formula & case & functional & remark & result \\
\hline
the reactant complex of the gas-phase reaction MoCl5 + cyclo[OSiH2OSiH2OSiH2OSiH2] → Mo(OSiH2OSiH2OSiH2OSiH2Cl)Cl4 & doublet; second reactant: a molecular model of a siloxane ring of four Si; surface modeled: silica & ωB97X-D3(BJ) & - & entropy at 298 K and 1 bar relative to the separated reactants -198.2 J/(mol K); total Hirshfeld charge on the first reactant's atoms 0.00 e; net spin population on the first reactant's atoms 0.98 \\
an intermediate of the gas-phase ligand exchange MoF6 + AlCl3 → MoClF5 + AlCl2F & singlet, with both the old and the new bonds & ωB97X-D3(BJ) & - & entropy at 298 K and 1 bar relative to the separated reactants -158.7 J/(mol K); total Hirshfeld charge on the first reactant's atoms 0.07 e \\
product complex of the gas-phase protolysis Rh(C2H4)2(acac) + HCl → Rh(C2H4)2Cl + Hacac & singlet; Hacac: acetylacetone (enol), acac: acetylacetonate & ωB97X-D3(BJ) & - & entropy at 298 K and 1 bar relative to the separated reactants -126.5 J/(mol K); total Hirshfeld charge on the first reactant's atoms 0.23 e \\
product adduct of the vapor-phase abstraction step MoOCl$_{3}$ + SiH$_{3}$ → MoOCl$_{2}$ + SiH$_{3}$Cl & S = 1 & ωB97X-D3(BJ) & - & entropy at 298 K and 1 bar relative to the separated reactants -146.2 J/(mol K); total Hirshfeld charge on the first reactant's atoms -0.20 e; net spin population on the first reactant's atoms 1.98 \\
intermediate species formed as RhCl(PF3)2 and N2H4 undergo gas-phase protonolysis to Rh(NH2NH)(PF3)2 and HCl & singlet electronic state, H still bonded to N and Rh newly bonded to N, no other reacting bonds present & ωB97X-D3(BJ) & - & entropy at 298 K and 1 bar relative to the separated reactants -172.8 J/(mol K); Cl-H distance (additional bond between the two reactants) 2.00 Å; Cl-H Mayer bond order (additional bond between the two reactants) 0.26; total Hirshfeld charge on the first reactant's atoms -0.32 e \\
product complex of the gas-phase protolysis MoCp(CO)2(NO) + CH3OH → Mo(CH3O)(CO)2(NO) + CpH & total electron spin 0 & ωB97X-D3(BJ) & - & entropy at 298 K and 1 bar relative to the separated reactants -158.3 J/(mol K); total Hirshfeld charge on the first reactant's atoms 0.21 e \\
product complex of the gas-phase ligand exchange Si(CH3)3(N(CH3)2) + Zn(C2H5)2 → Si(CH2CH3)(CH3)2(N(CH3)2) + Zn(C2H5)(CH3) & total electron spin 0 & ωB97X-D3(BJ) & - & entropy at 298 K and 1 bar relative to the separated reactants -198.9 J/(mol K); N-Zn distance (additional bond between the two reactants) 2.30 Å; N-Zn Mayer bond order (additional bond between the two reactants) 0.19; total Hirshfeld charge on the first reactant's atoms -0.07 e \\
intermediate of the gas-phase ligand exchange Ti(N(CH3)2)4 + AlH(CH3)2 → TiH(N(CH3)2)3 + Al(N(CH3)2)(CH3)2 & singlet, with both the reactant and the product bonds & ωB97X-D3(BJ) & - & entropy at 298 K and 1 bar relative to the separated reactants -212.3 J/(mol K); Ti-Al distance (additional bond between the two reactants) 2.89 Å; Ti-Al Mayer bond order (additional bond between the two reactants) 0.15; total Hirshfeld charge on the first reactant's atoms 0.16 e \\
product complex of the gas-phase oxygen transfer RhCl(PF3) + N2O → RhOCl(PF3) + N2 & S = 1 & ωB97X-D3(BJ) & - & entropy at 298 K and 1 bar relative to the separated reactants -131.2 J/(mol K); Rh-N distance (additional bond between the two reactants) 2.19 Å; Rh-N Mayer bond order (additional bond between the two reactants) 0.26; total Hirshfeld charge on the first reactant's atoms 0.14 e; net spin population on the first reactant's atoms 0.99 \\
the product complex of the gas-phase reaction HfI4 + Si(NH2)3 → HfI3 + SiI(NH2)3 & doublet; second reactant: a molecular model of a K centre, which is a threefold Si with an unpaired electron; surface modeled: silicon nitride & ωB97X-D3(BJ) & - & entropy at 298 K and 1 bar relative to the separated reactants -190.5 J/(mol K); Hf-N distance (additional bond between the two reactants) 2.37 Å; Hf-N Mayer bond order (additional bond between the two reactants) 0.41; total Hirshfeld charge on the first reactant's atoms -0.39 e; net spin population on the first reactant's atoms 0.89 \\
reactant complex of the gas-phase abstraction Ir(MeCp)(chd) + OH → Ir(cyclo[CH2CHCHCHCHCH])(MeCp) + H2O & doublet; chd: 1,3-cyclohexadiene & ωB97X-D3(BJ) & - & entropy at 298 K and 1 bar relative to the separated reactants -137.7 J/(mol K); Ir-O distance (additional bond between the two reactants) 1.95 Å; Ir-O Mayer bond order (additional bond between the two reactants) 0.91; total Hirshfeld charge on the first reactant's atoms 0.24 e; net spin population on the first reactant's atoms 0.83 \\
entrance-channel complex of the protolysis TaCl5(g) + (CH3)2NNH2(g) → Ta(CH3N(CH3)NH)Cl4(g) + HCl(g) & spin-zero state & ωB97X-D3(BJ) & - & entropy at 298 K and 1 bar relative to the separated reactants -172.9 J/(mol K); total Hirshfeld charge on the first reactant's atoms -0.24 e \\
the reactant complex of the gas-phase oxygen transfer Ir(acac)(CO) + N2O → IrO(acac)(CO) + N2 & singlet; acac: acetylacetonate & ωB97X-D3(BJ) & - & entropy at 298 K and 1 bar relative to the separated reactants -158.7 J/(mol K); Ir-N distance (shorter additional bond between the two reactants) 2.05 Å; Ir-N Mayer bond order (shorter additional bond between the two reactants) 0.62; Ir-N distance (longer additional bond between the two reactants) 2.10 Å; Ir-N Mayer bond order (longer additional bond between the two reactants) 0.68; total Hirshfeld charge on the first reactant's atoms 0.18 e \\
product adduct in the gas-phase ligand-exchange reaction of Rh(CH$_{2}$CHCH$_{2}$)$_{3}$ with SiH(CH$_{3}$)$_{3}$ to give RhH(CH$_{2}$CHCH$_{2}$)$_{2}$ and Si(CH$_{2}$CHCH$_{2}$)(CH$_{3}$)$_{3}$ & total electron spin 0 & ωB97X-D3(BJ) & - & entropy at 298 K and 1 bar relative to the separated reactants -178.3 J/(mol K); total Hirshfeld charge on the first reactant's atoms -0.03 e \\
gas-phase adduct of AlCl3 with Si2H6 preceding the silylation step that forms Al(SiH3)Cl2 and SiH3Cl & spin-zero state & ωB97X-D3(BJ) & - & entropy at 298 K and 1 bar relative to the separated reactants -140.3 J/(mol K); Al-H distance (additional bond between the two reactants) 1.85 Å; Al-H Mayer bond order (additional bond between the two reactants) 0.27; total Hirshfeld charge on the first reactant's atoms -0.14 e \\
reactant complex of the gas-phase ligand exchange MoH2Cp2 + Al(CH3)3 → MoH(CH3)Cp2 + AlH(CH3)2 & total electron spin 0 & ωB97X-D3(BJ) & - & entropy at 298 K and 1 bar relative to the separated reactants -185.6 J/(mol K); Mo-Al distance (additional bond between the two reactants) 3.05 Å; Mo-Al Mayer bond order (additional bond between the two reactants) 0.31; total Hirshfeld charge on the first reactant's atoms 0.37 e \\
product complex of the gas-phase silylation Cu(acac)2 + Si2H6 → Cu(SiH3)(acac) + SiH3OC(CH3)(CHC(CH3)(O)) & doublet; acac: acetylacetonate & ωB97X-D3(BJ) & - & entropy at 298 K and 1 bar relative to the separated reactants -140.6 J/(mol K); total Hirshfeld charge on the first reactant's atoms 0.10 e; net spin population on the first reactant's atoms 0.72 \\
the product complex of the gas-phase ligand exchange SnCl4 + AlI3 → SnCl3I + AlClI2 & singlet & ωB97X-D3(BJ) & - & entropy at 298 K and 1 bar relative to the separated reactants -157.1 J/(mol K); Cl-Al distance (additional bond between the two reactants) 2.35 Å; Cl-Al Mayer bond order (additional bond between the two reactants) 0.57; total Hirshfeld charge on the first reactant's atoms 0.01 e \\
reactant complex of the gas-phase reaction HfCp2Cl2 + HOSiH2OSiH2OH → Hf(OSiH2OSiH2OH)CpCl2 + CpH & singlet; second reactant: a molecular model of a pair of neighbouring silanols; surface modeled: silica & ωB97X-D3(BJ) & - & entropy at 298 K and 1 bar relative to the separated reactants -188.7 J/(mol K); total Hirshfeld charge on the first reactant's atoms 0.16 e \\
reactant complex of the gas-phase ligand exchange Ir(C2H4)2Cp + AlCl3 → Ir(C2H4)2Cl + AlCpCl2 & total electron spin 0 & ωB97X-D3(BJ) & - & entropy at 298 K and 1 bar relative to the separated reactants -194.2 J/(mol K); Ir-Al distance (additional bond between the two reactants) 2.57 Å; Ir-Al Mayer bond order (additional bond between the two reactants) 0.52; C-Al distance (shorter additional bond between the two reactants) 2.70 Å; C-Al Mayer bond order (shorter additional bond between the two reactants) 0.16; C-Al distance (longer additional bond between the two reactants) 2.78 Å \\
entrance-channel complex of the protolysis NbCl$_{5}$(g) + CH$_{3}$CH(CH$_{3}$)OH(g) → Nb(CH$_{3}$CH(CH$_{3}$)O)Cl$_{4}$(g) + HCl(g) & total electron spin 0 & ωB97X-D3(BJ) & - & entropy at 298 K and 1 bar relative to the separated reactants -163.6 J/(mol K); total Hirshfeld charge on the first reactant's atoms -0.21 e \\
reactant complex of the gas-phase protolysis Nb((CH3)3CN)(N(CH3)2)3 + HCOOH → Nb((CH3)3CN)(N(CH3)2)2(HCOO) + HN(CH3)2 & total electron spin 0 & ωB97X-D3(BJ) & - & entropy at 298 K and 1 bar relative to the separated reactants -160.8 J/(mol K); total Hirshfeld charge on the first reactant's atoms 0.14 e \\
the reactant complex of the gas-phase abstraction WH2Cp2 + CH3 → WHCp2 + CH4 & doublet & ωB97X-D3(BJ) & - & entropy at 298 K and 1 bar relative to the separated reactants -96.4 J/(mol K); total Hirshfeld charge on the first reactant's atoms 0.01 e; net spin population on the first reactant's atoms 0.01 \\
the reactant complex of the gas-phase abstraction Cu(iPr-amd) + Cl → Cu(CH3CH(CH2)NC(CH3)NCH(CH3)CH3) + HCl & doublet; iPr-amd: N,N'-diisopropylacetamidinate & ωB97X-D3(BJ) & - & entropy at 298 K and 1 bar relative to the separated reactants -118.9 J/(mol K); Cu-Cl distance (additional bond between the two reactants) 2.12 Å; Cu-Cl Mayer bond order (additional bond between the two reactants) 0.98; total Hirshfeld charge on the first reactant's atoms 0.43 e; net spin population on the first reactant's atoms 0.93 \\
product complex of the gas-phase silylation Pt(acac)2 + Si2H6 → Pt(SiH3)(acac) + SiH3OC(CH3)(CHC(CH3)(O)) & singlet; acac: acetylacetonate & ωB97X-D3(BJ) & - & entropy at 298 K and 1 bar relative to the separated reactants -147.3 J/(mol K); Pt-Si distance (additional bond between the two reactants) 2.27 Å; Pt-Si Mayer bond order (additional bond between the two reactants) 0.89; Pt-H distance (additional bond between the two reactants) 1.62 Å; Pt-H Mayer bond order (additional bond between the two reactants) 0.56; total Hirshfeld charge on the first reactant's atoms -0.08 e \\
product adduct in the gas-phase ligand-exchange reaction of SiF$_{4}$ with Al(C$_{2}$H$_{5}$)$_{3}$ to give SiF$_{3}$CH$_{2}$CH$_{3}$ and Al(C$_{2}$H$_{5}$)$_{2}$F & total electron spin 0 & ωB97X-D3(BJ) & - & entropy at 298 K and 1 bar relative to the separated reactants -142.1 J/(mol K); F-Al distance (additional bond between the two reactants) 2.07 Å; F-Al Mayer bond order (additional bond between the two reactants) 0.26; total Hirshfeld charge on the first reactant's atoms -0.15 e \\
the product complex of the gas-phase reaction Mo(N(CH3)2)4 + HOSiH2OSiH2OH → Mo(OSiH2OSiH2OH)(N(CH3)2)3 + HN(CH3)2 & singlet; second reactant: a molecular model of a pair of neighbouring silanols; surface modeled: silica & ωB97X-D3(BJ) & - & entropy at 298 K and 1 bar relative to the separated reactants -233.8 J/(mol K); total Hirshfeld charge on the first reactant's atoms 0.32 e \\
the reactant complex of the gas-phase ligand exchange RhCl(CO)2 + Al(CH3)3 → Rh(CH3)(CO)2 + Al(CH3)2Cl & singlet & ωB97X-D3(BJ) & - & entropy at 298 K and 1 bar relative to the separated reactants -184.9 J/(mol K); Rh-Al distance (additional bond between the two reactants) 2.41 Å; Rh-Al Mayer bond order (additional bond between the two reactants) 0.55; total Hirshfeld charge on the first reactant's atoms -0.01 e \\
product adduct in the gas-phase ligand-exchange reaction of PtCl2(CO)2 with Zn(C2H5)2 to give Pt(C2H5)Cl(CO)2 and Zn(C2H5)Cl & spin-zero state & ωB97X-D3(BJ) & - & entropy at 298 K and 1 bar relative to the separated reactants -174.8 J/(mol K); Cl-Zn distance (additional bond between the two reactants) 2.52 Å; Cl-Zn Mayer bond order (additional bond between the two reactants) 0.34; total Hirshfeld charge on the first reactant's atoms -0.07 e \\
product adduct of the vapor-phase abstraction step MoOF$_{4}$ + SiH$_{3}$ → MoOF$_{3}$ + SiH$_{3}$F & spin-1/2 state & ωB97X-D3(BJ) & - & entropy at 298 K and 1 bar relative to the separated reactants -121.3 J/(mol K); total Hirshfeld charge on the first reactant's atoms -0.29 e; net spin population on the first reactant's atoms 1.00 \\
the product complex of the gas-phase reaction Al(CH3)3 + Si(OH)(OSiH3)3 → Al(CH3)2(OH) + Si(CH3)(OSiH3)3 & singlet; second reactant: a molecular model of a lone silanol; surface modeled: silica & ωB97X-D3(BJ) & - & entropy at 298 K and 1 bar relative to the separated reactants -233.8 J/(mol K); Al-O distance (additional bond between the two reactants) 1.89 Å; Al-O Mayer bond order (additional bond between the two reactants) 0.56; total Hirshfeld charge on the first reactant's atoms 0.07 e \\
reactant complex of the gas-phase reaction MoOF4 + cyclo[NHSiH2NHSiH2] → Mo(cyclo[NSiH2NHSiH2])(OH)F4 & singlet; second reactant: a molecular model of a silazane ring of two Si; surface modeled: silicon nitride & ωB97X-D3(BJ) & a structure keeps a stray imaginary mode & entropy at 298 K and 1 bar relative to the separated reactants -171.8 J/(mol K) \\